Relaxed structures from a DFT study of the Se vacancy at the Zn core of the 30° Shockley partial in ZnSe (F-43m)

They can include metastable forms and reference structures, such as a clean host or a free molecule. Learned potentials proposed many of the starting structures, and made any amorphous part.

The defect in the dipole's cell (Se287Zn288, charge -2), relaxed in r2SCAN:
575
Lattice="21.4935 -19.6491 0.9503 20.2659 19.6491 -1.1305 0 0 16.0278" pbc="T T T"
Se 11.003 9.375 -0.533
Zn 27.241 10.262 -0.533
Se 27.236 12.695 -0.491
Se 15.69 6.112 -0.376
Se 22.669 6.135 -0.358
Zn 24.97 6.972 -0.429
Se 17.985 9.387 -0.378
Se 24.936 9.42 -0.44
Zn 13.325 10.189 -0.435
Zn 20.301 10.211 -0.381
Se 13.346 12.66 -0.434
Se 20.309 12.666 -0.358
Zn 15.674 13.474 -0.364
Zn 22.627 13.504 -0.393
Zn 22.752 3.681 -0.286
Zn 18.005 6.927 -0.347
Se 22.659 15.953 -0.323
Zn 18.053 16.766 -0.275
Se 25.511 -0.367 -0.072
Zn 20.661 0.409 -0.084
Zn 13.703 0.387 -0.03
Zn 27.897 0.471 -0.017
Se 16.182 -3.689 0.147
Se 23.172 -3.65 0.099
Zn 18.472 -2.86 0.086
Zn 25.485 -2.807 0.167
Se 13.927 -6.968 0.326
Se 27.864 -6.95 0.257
Se 30.223 -3.649 0.33
Zn 11.551 -2.866 0.286
Zn 30.446 0.589 0.34
Zn 30.196 -6.146 0.365
Zn 9.293 -6.149 0.536
Se 9.276 -3.73 0.61
Zn 32.596 -2.828 0.56
Se 37.217 -3.715 0.659
Zn 4.719 -2.85 0.743
Se 32.674 -0.389 0.807
Se 39.645 -0.422 0.794
Zn 37.342 0.404 0.825
Se 4.795 -0.399 0.851
Zn 2.525 0.428 0.946
Zn 9.39 0.278 1.047
Se 37.549 2.856 1.043
Zn 5.11 3.674 1.19
Zn 32.982 3.737 1.159
Se 33.044 6.178 1.252
Se 9.815 2.761 1.365
Se 30.717 2.911 1.365
Zn 7.51 6.895 1.4
Zn 28.414 7.029 1.446
Se 12.162 6.042 1.538
Se 28.403 9.461 1.462
Zn 26.084 13.513 1.527
Zn 12.174 3.533 1.592
Zn 26.192 3.702 1.617
Se 26.13 6.155 1.571
Zn 14.478 6.884 1.614
Zn 21.497 6.943 1.643
Se 14.487 9.361 1.575
Se 21.464 9.397 1.62
Zn 16.808 10.187 1.622
Zn 23.774 10.231 1.57
Se 16.829 12.651 1.638
Se 23.77 12.676 1.601
Zn 19.151 13.481 1.649
Se 16.963 2.849 1.726
Se 23.914 2.853 1.728
Zn 19.265 3.666 1.741
Se 19.187 6.122 1.662
Se 19.198 15.938 1.719
Zn 21.525 16.781 1.693
Se 21.863 -0.407 1.923
Zn 17.169 0.397 1.916
Zn 24.182 0.408 1.866
Se 14.896 -0.426 1.974
Se 24.238 -16.766 2.102
Zn 19.6 -15.955 2.124
Se 19.653 -3.676 2.098
Zn 14.984 -2.871 2.138
Zn 21.958 -2.856 2.084
Se 19.682 -13.499 2.201
Se 26.65 -13.506 2.224
Zn 22.004 -12.677 2.185
Se 22.033 -10.218 2.21
Zn 17.403 -9.397 2.245
Zn 24.354 -9.407 2.229
Se 17.391 -6.95 2.227
Se 24.355 -6.946 2.197
Zn 19.696 -6.126 2.18
Zn 26.678 -6.145 2.25
Se 26.652 -3.686 2.171
Se 28.897 -0.395 2.191
Zn 15.087 -12.668 2.281
Se 29.012 -10.267 2.321
Se 15.097 -10.225 2.322
Zn 12.753 -6.141 2.33
Se 12.713 -3.718 2.283
Zn 28.947 -2.804 2.275
Zn 31.336 -9.454 2.413
Se 31.356 -6.974 2.378
Zn 10.459 -9.396 2.471
Se 10.449 -6.967 2.523
Zn 33.685 -6.164 2.517
Se 33.721 -3.695 2.581
Zn 8.134 -2.826 2.625
Se 5.826 -3.705 2.73
Zn 36.063 -2.884 2.665
Se 36.165 -0.422 2.823
Zn 40.823 0.416 2.804
Zn 33.871 0.454 2.808
Se 1.354 -0.408 2.939
Zn 6.009 0.366 2.862
Se 8.222 -0.464 2.975
Zn 36.422 3.694 3.057
Se 6.255 2.841 3.194
Se 34.109 2.88 3.156
Zn 31.89 6.994 3.267
Zn 8.658 3.502 3.382
Zn 29.575 3.749 3.351
Se 8.666 6.029 3.408
Se 29.581 6.189 3.418
Zn 10.985 6.869 3.522
Se 11.001 9.357 3.479
Zn 27.24 10.259 3.478
Se 27.236 12.691 3.517
Se 13.437 2.796 3.635
Se 27.324 2.874 3.65
Se 15.686 6.103 3.628
Se 22.666 6.127 3.647
Zn 24.964 6.968 3.574
Se 17.982 9.383 3.627
Se 24.935 9.415 3.566
Zn 13.322 10.181 3.571
Zn 20.298 10.21 3.624
Se 13.346 12.654 3.577
Se 20.306 12.666 3.648
Zn 15.673 13.47 3.642
Zn 22.624 13.505 3.612
Zn 15.733 3.635 3.703
Zn 22.745 3.673 3.724
Zn 18 6.921 3.658
Se 22.657 15.954 3.685
Zn 18.053 16.764 3.73
Se 20.449 2.851 3.758
Se 11.451 -0.512 3.862
Se 18.356 -0.416 3.935
Zn 20.652 0.402 3.908
Se 25.236 -0.43 3.958
Zn 13.663 0.32 3.982
Zn 27.489 0.436 3.952
Se 20.746 -16.778 4.119
Zn 23.081 -15.953 4.107
Se 16.166 -3.688 4.15
Se 23.124 -3.686 4.11
Zn 18.459 -2.864 4.09
Zn 25.439 -2.877 4.142
Se 23.157 -13.492 4.186
Zn 18.537 -12.677 4.214
Zn 25.491 -12.688 4.221
Se 18.558 -10.225 4.244
Se 25.52 -10.221 4.238
Zn 20.871 -9.405 4.215
Se 20.861 -6.951 4.188
Zn 16.213 -6.131 4.23
Zn 23.174 -6.139 4.193
Se 16.226 -13.504 4.274
Zn 13.932 -9.406 4.332
Zn 27.852 -9.426 4.308
Se 13.916 -6.969 4.328
Se 27.861 -6.953 4.267
Se 30.207 -3.656 4.284
Zn 11.569 -2.848 4.325
Zn 30.186 -6.131 4.361
Se 11.62 -10.219 4.457
Zn 9.289 -6.137 4.547
Se 9.275 -3.725 4.608
Zn 32.544 -2.902 4.59
Se 37.215 -3.716 4.663
Zn 4.718 -2.851 4.753
Se 39.654 -0.424 4.799
Zn 37.359 0.409 4.833
Se 4.792 -0.4 4.874
Se 32.759 -0.424 4.855
Zn 2.52 0.426 4.957
Se 37.551 2.859 5.053
Zn 5.096 3.677 5.182
Zn 33.042 3.762 5.186
Zn 30.694 0.639 5.302
Se 33.045 6.191 5.264
Se 9.897 2.766 5.439
Se 30.719 3.01 5.407
Zn 7.503 6.906 5.378
Zn 28.422 6.998 5.434
Se 12.182 6.084 5.547
Se 28.407 9.436 5.461
Zn 26.091 13.519 5.532
Zn 12.209 3.601 5.591
Zn 26.178 3.716 5.641
Se 26.126 6.16 5.577
Zn 14.5 6.902 5.62
Zn 21.493 6.942 5.648
Se 14.494 9.374 5.584
Se 21.463 9.397 5.624
Zn 16.814 10.192 5.628
Zn 23.772 10.238 5.572
Se 16.831 12.655 5.646
Se 23.773 12.684 5.605
Se 16.957 2.846 5.729
Se 23.9 2.859 5.746
Zn 19.259 3.661 5.749
Se 19.184 6.119 5.668
Zn 19.153 13.483 5.657
Se 19.195 15.94 5.727
Zn 21.52 16.782 5.701
Zn 10.278 0.277 5.769
Zn 17.175 0.396 5.932
Zn 24.072 0.414 5.941
Se 14.901 -0.432 5.992
Se 21.788 -0.42 5.952
Se 28.697 -0.415 6.007
Se 24.229 -16.766 6.109
Zn 19.605 -15.955 6.132
Se 19.633 -3.686 6.105
Zn 21.936 -2.869 6.097
Se 19.684 -13.5 6.21
Se 26.645 -13.504 6.225
Zn 22.007 -12.679 6.194
Se 22.034 -10.22 6.218
Zn 24.356 -9.41 6.238
Se 17.382 -6.954 6.232
Se 24.353 -6.949 6.205
Zn 19.687 -6.134 6.187
Se 26.643 -3.68 6.168
Zn 14.993 -2.874 6.158
Zn 28.972 -2.876 6.233
Zn 15.095 -12.662 6.289
Se 29.011 -10.261 6.321
Se 15.093 -10.222 6.328
Zn 17.401 -9.4 6.252
Zn 12.754 -6.159 6.346
Zn 26.675 -6.144 6.256
Se 12.724 -3.736 6.302
Zn 31.336 -9.452 6.418
Se 31.353 -6.971 6.378
Zn 10.458 -9.408 6.477
Se 10.447 -6.979 6.525
Zn 33.684 -6.175 6.53
Se 33.724 -3.705 6.598
Zn 8.166 -2.858 6.644
Se 5.841 -3.694 6.737
Zn 36.068 -2.898 6.676
Se 36.212 -0.435 6.842
Zn 40.816 0.417 6.818
Se 1.346 -0.407 6.948
Se 8.213 -0.437 6.902
Zn 5.977 0.441 6.869
Zn 33.95 0.45 6.889
Zn 36.435 3.698 7.075
Se 6.268 2.885 7.191
Se 34.117 2.881 7.183
Zn 31.899 6.999 7.294
Zn 8.668 3.62 7.369
Se 8.66 6.101 7.404
Se 29.582 6.211 7.435
Zn 29.56 3.785 7.46
Zn 10.997 6.884 7.537
Se 11.004 9.371 7.49
Zn 27.244 10.253 7.475
Se 27.237 12.688 7.519
Se 13.45 2.825 7.642
Se 15.691 6.108 7.638
Zn 24.956 6.985 7.577
Se 17.985 9.384 7.634
Se 24.932 9.428 7.567
Zn 13.326 10.186 7.583
Zn 20.301 10.21 7.631
Se 13.348 12.657 7.592
Zn 22.625 13.504 7.619
Se 27.32 2.892 7.659
Zn 15.756 3.644 7.719
Zn 22.735 3.68 7.745
Se 22.662 6.134 7.654
Zn 18.005 6.923 7.667
Se 20.308 12.665 7.653
Zn 15.676 13.469 7.653
Se 22.658 15.954 7.689
Zn 18.054 16.764 7.742
Se 20.442 2.853 7.77
Se 11.458 -0.466 7.939
Se 18.353 -0.418 7.958
Se 25.247 -0.415 7.964
Zn 13.707 0.384 7.985
Zn 20.643 0.405 7.959
Zn 27.507 0.467 7.983
Se 20.744 -16.777 8.132
Zn 23.08 -15.952 8.118
Se 23.121 -3.681 8.116
Zn 18.463 -2.866 8.106
Zn 25.433 -2.864 8.141
Se 23.159 -13.491 8.196
Zn 18.54 -12.675 8.222
Zn 25.496 -12.69 8.231
Se 25.522 -10.222 8.247
Zn 20.871 -9.403 8.221
Se 20.86 -6.949 8.195
Zn 16.216 -6.136 8.241
Zn 23.173 -6.134 8.198
Se 16.173 -3.695 8.164
Se 16.227 -13.501 8.284
Se 18.558 -10.223 8.251
Zn 13.935 -9.409 8.345
Zn 27.856 -9.431 8.318
Se 13.92 -6.975 8.342
Se 27.862 -6.953 8.272
Se 30.201 -3.636 8.281
Zn 11.552 -2.869 8.301
Zn 30.183 -6.119 8.355
Se 11.621 -10.216 8.468
Zn 9.294 -6.153 8.549
Se 9.276 -3.734 8.624
Zn 32.549 -2.889 8.604
Se 37.217 -3.719 8.677
Zn 4.718 -2.848 8.755
Se 39.655 -0.423 8.817
Se 4.793 -0.398 8.863
Se 32.769 -0.424 8.879
Zn 37.359 0.41 8.877
Zn 2.523 0.429 8.958
Zn 9.393 0.278 9.06
Se 37.547 2.86 9.074
Zn 5.11 3.675 9.204
Zn 33.043 3.753 9.234
Se 33.052 6.187 9.282
Se 9.817 2.76 9.38
Zn 7.51 6.899 9.415
Zn 30.735 0.646 9.466
Se 30.723 3.023 9.468
Zn 28.416 7.018 9.455
Se 28.407 9.453 9.468
Zn 26.084 13.513 9.535
Zn 12.176 3.532 9.607
Se 12.164 6.041 9.555
Se 26.119 6.191 9.574
Zn 14.48 6.882 9.629
Se 14.49 9.358 9.591
Se 21.464 9.397 9.632
Zn 16.81 10.184 9.636
Zn 23.773 10.233 9.583
Se 23.769 12.679 9.613
Se 16.964 2.848 9.744
Zn 26.17 3.753 9.665
Se 19.188 6.121 9.678
Zn 21.497 6.943 9.661
Se 16.832 12.648 9.654
Zn 19.154 13.479 9.664
Se 19.201 15.936 9.733
Zn 21.526 16.78 9.708
Se 23.903 2.861 9.75
Zn 19.266 3.664 9.766
Zn 17.171 0.396 9.945
Se 14.897 -0.427 9.993
Se 21.841 -0.405 9.975
Se 28.686 -0.379 9.983
Zn 24.155 0.417 10.008
Se 24.238 -16.764 10.115
Zn 19.601 -15.954 10.145
Se 19.648 -3.677 10.118
Zn 21.951 -2.854 10.114
Se 19.683 -13.499 10.22
Se 26.651 -13.504 10.239
Zn 22.005 -12.676 10.202
Se 22.034 -10.217 10.225
Zn 24.356 -9.405 10.243
Se 17.389 -6.95 10.243
Se 24.354 -6.944 10.209
Zn 19.694 -6.127 10.197
Se 26.638 -3.674 10.162
Zn 14.985 -2.872 10.157
Zn 28.941 -2.818 10.207
Zn 15.097 -12.662 10.304
Se 29.013 -10.261 10.337
Se 15.098 -10.221 10.339
Zn 17.405 -9.396 10.261
Zn 12.753 -6.141 10.348
Zn 26.675 -6.136 10.257
Se 12.713 -3.719 10.299
Zn 31.333 -9.439 10.426
Se 31.351 -6.954 10.377
Zn 10.46 -9.398 10.489
Se 10.449 -6.969 10.537
Zn 33.684 -6.157 10.542
Se 33.714 -3.693 10.617
Zn 8.134 -2.826 10.637
Se 5.826 -3.704 10.741
Zn 36.06 -2.892 10.685
Zn 40.832 0.417 10.826
Se 36.181 -0.433 10.863
Zn 6.009 0.368 10.874
Se 8.221 -0.464 10.987
Se 1.361 -0.409 10.954
Zn 33.88 0.389 11.036
Zn 36.408 3.69 11.097
Se 6.257 2.842 11.207
Se 34.106 2.854 11.219
Zn 31.894 7.001 11.309
Zn 8.659 3.504 11.395
Se 8.667 6.032 11.422
Se 29.579 6.229 11.443
Zn 29.524 3.801 11.547
Zn 10.984 6.875 11.535
Se 11 9.366 11.49
Zn 27.24 10.265 11.481
Se 27.236 12.697 11.525
Se 27.3 2.888 11.618
Se 15.688 6.104 11.642
Zn 24.965 6.979 11.598
Se 17.985 9.383 11.642
Se 24.934 9.426 11.579
Zn 13.324 10.181 11.585
Zn 20.301 10.21 11.639
Se 13.348 12.652 11.593
Zn 22.626 13.503 11.628
Se 13.438 2.798 11.65
Zn 15.734 3.637 11.72
Se 22.668 6.133 11.665
Zn 18.003 6.922 11.673
Se 20.309 12.666 11.662
Zn 15.676 13.468 11.658
Se 22.659 15.953 11.7
Zn 18.055 16.761 11.745
Se 20.454 2.856 11.782
Zn 22.754 3.678 11.756
Se 11.449 -0.51 11.876
Se 18.365 -0.411 11.966
Se 25.431 -0.357 11.985
Zn 13.661 0.322 11.998
Zn 20.663 0.407 11.965
Se 20.751 -16.776 12.137
Zn 23.085 -15.949 12.122
Se 23.157 -3.66 12.126
Zn 18.465 -2.859 12.113
Zn 25.457 -2.787 12.12
Se 23.16 -13.488 12.202
Zn 18.536 -12.675 12.233
Zn 25.494 -12.68 12.235
Zn 20.875 -9.395 12.229
Se 20.873 -6.939 12.202
Zn 16.217 -6.127 12.248
Zn 23.186 -6.116 12.202
Se 16.172 -3.684 12.168
Se 16.224 -13.507 12.296
Se 18.562 -10.221 12.259
Se 25.525 -10.211 12.252
Zn 27.856 -9.41 12.322
Se 13.921 -6.965 12.345
Se 27.868 -6.93 12.277
Zn 30.193 -6.089 12.346
Se 30.222 -3.583 12.259
Zn 11.569 -2.845 12.34
Zn 27.853 0.453 12.282
Zn 13.936 -9.401 12.352
Se 11.626 -10.212 12.476
Zn 9.29 -6.133 12.559
Se 9.275 -3.721 12.621
Zn 32.604 -2.729 12.615
Se 37.22 -3.723 12.679
Zn 4.719 -2.851 12.766
Se 39.666 -0.427 12.817
Se 4.795 -0.4 12.887
Se 32.461 -0.328 12.875
Zn 37.372 0.399 12.869
Zn 2.525 0.427 12.972
Se 37.56 2.854 13.075
Zn 5.099 3.68 13.196
Zn 32.938 3.688 13.248
Se 33.026 6.146 13.287
Zn 7.505 6.912 13.39
Zn 28.411 7.039 13.45
Se 9.897 2.768 13.452
Se 30.643 2.88 13.473
Se 28.403 9.471 13.473
Zn 26.092 13.519 13.544
Zn 12.207 3.604 13.604
Zn 26.211 3.715 13.625
Se 12.182 6.087 13.559
Se 26.13 6.169 13.591
Zn 14.5 6.903 13.634
Se 14.496 9.374 13.597
Se 21.466 9.4 13.641
Zn 16.816 10.193 13.643
Zn 23.777 10.237 13.592
Se 23.776 12.683 13.622
Se 16.959 2.851 13.746
Se 19.187 6.125 13.684
Zn 21.498 6.946 13.666
Se 16.834 12.654 13.661
Zn 19.155 13.482 13.671
Se 19.199 15.938 13.741
Zn 21.523 16.781 13.715
Zn 10.277 0.279 13.783
Se 23.927 2.857 13.761
Zn 19.262 3.668 13.766
Zn 17.172 0.402 13.95
Se 14.9 -0.428 14.008
Se 21.882 -0.397 13.976
Zn 24.211 0.406 13.953
Zn 29.521 0.595 14.009
Se 24.233 -16.765 14.123
Zn 19.606 -15.952 14.149
Se 19.66 -3.672 14.121
Zn 21.965 -2.844 14.114
Se 19.688 -13.496 14.226
Se 26.648 -13.5 14.239
Zn 22.009 -12.672 14.209
Se 22.039 -10.211 14.232
Se 17.393 -6.951 14.247
Se 24.359 -6.933 14.218
Zn 19.698 -6.123 14.202
Se 26.652 -3.643 14.179
Zn 14.995 -2.869 14.173
Zn 15.067 -12.682 14.309
Se 29.013 -10.253 14.332
Se 15.092 -10.233 14.343
Zn 17.399 -9.401 14.267
Zn 24.361 -9.4 14.252
Zn 26.676 -6.134 14.268
Se 12.726 -3.729 14.316
Zn 29.021 -3.295 14.294
Zn 31.335 -9.434 14.425
Se 31.344 -6.947 14.38
Zn 12.757 -6.152 14.361
Zn 10.46 -9.395 14.492
Se 10.45 -6.967 14.539
Zn 33.68 -6.157 14.535
Se 33.729 -3.694 14.593
Zn 8.165 -2.857 14.657
Zn 36.069 -2.882 14.685
Se 5.842 -3.693 14.75
Se 36.166 -0.427 14.836
Zn 33.835 0.372 14.796
Zn 40.824 0.416 14.834
Se 8.212 -0.435 14.917
Zn 5.976 0.442 14.884
Se 1.352 -0.409 14.963
Zn 36.402 3.688 15.08
Se 34.113 2.831 15.192
Se 6.268 2.885 15.204
Zn 31.899 7.016 15.298
Zn 8.668 3.622 15.382
Se 8.66 6.103 15.416
Se 29.574 6.282 15.448
Zn 29.603 3.871 15.452
Zn 10.996 6.887 15.547
Se 13.448 2.828 15.655
Se 27.356 2.904 15.653
Zn 15.754 3.648 15.731
Se 20.453 2.858 15.78
Se 11.456 -0.463 15.953
Se 18.368 -0.412 15.962
Se 20.751 -16.777 16.144
Zn 23.084 -15.95 16.132
Se 23.161 -13.49 16.208
Zn 18.533 -12.675 16.234
Zn 25.498 -12.688 16.244
Zn 20.875 -9.392 16.235
Se 20.876 -6.935 16.208
Zn 23.19 -6.11 16.216
Se 16.223 -13.508 16.295
Se 18.562 -10.22 16.264
Se 25.523 -10.219 16.26
Zn 27.857 -9.431 16.331
Zn 16.223 -6.131 16.252
Zn 13.941 -9.402 16.356
Se 11.628 -10.199 16.48
